Simulation summary

formula, space group, system, functional, remark, net spin magnetisation per cell [Bohr magnetons], maximum atom-resolved spin moment [Bohr magnetons]
Zn2SSe, P3m1, "Ga substituting for Zn (next to 3 S and 1 Se), 1 in 18", PBEsol, doubtful, 0.332, 0.071
In6Te3Se2S, No. 156, "Pb atom occupying an In lattice site (site 2 of 6), 1 in 24", r2SCAN+rVV10, "doubtful: the moment doesn't fit the electron count, so bands are partly filled on this k-mesh", 0.778, 0.119
CrSiTe3, No. 148, "Al atom occupying a Si lattice site, 1 in 6", rev-vdW-DF2, "doubtful: the moment doesn't fit the electron count, so bands are partly filled on this k-mesh", 17.9, 3.042
montroydite (HgO), No. 62, "P atom occupying an O lattice site, 1 in 16", r2SCAN+D4, -, 1, 0.292
TiO2, No. 62, "Nb atom occupying a Ti lattice site, 1 in 8", PBEsol, doubtful, 0.101, 0.012
NiAs-type MnSe, No. 194, "Au atom occupying a Mn lattice site, 1 in 18", LDA, "doubtful: the moment doesn't fit the electron count, so bands are partly filled on this k-mesh", 4.113, 4.200
Ge3SiO8, No. 47, "Bi atom occupying a Ge lattice site (site 1 of 3), 1 in 9", r2SCAN, doubtful, 0.332, 0.082
tetragonal BiOBr, -, "neutral Br monovacancy, 24-atom cell", HSEsol, doubtful, 0.250, 0.007